Computed values

DFT (PBEsol) predicts that a Hf_Cu center in Cu3Au-type PtCu3 (substituted fraction x = 1/24) has a density of states within about 0.4 eV of the Fermi level of 0.339 states/eV per atom.